compound  space group  case  functional  remark  mean magnitude of the group velocity on the Fermi surface [10⁵ m/s]
Ag2PdAl  P3m1  at 2.5 GPa  DFT-PBEsol  doubtful  7.473
SbZn3  Pm-3m  on the lattice of TiZn3  r2SCAN+rVV10  doubtful  13.36
ordered Ta0.5Nb0.5As0.5P0.5  No. 44  (001) biaxial strain, ε = +0.8%  DFT-PBE  doubtful  3.166
ZrN  P63/mmc  -  WC  doubtful  4.614